Compound, Space group, Case, Functional, Remark, Surface energy [J/m2]
(11-20) Ca2NiCu surface, "R3m, no. 160", 6.1 Å thick film, DFT-PBEsol, -, 0.92
(11-20) CoAuIn surface, "P3m1, no. 156", 6.7 Å thick film, vdW-DF-cx, doubtful: it includes the strain energy of another functional's geometry, 1.25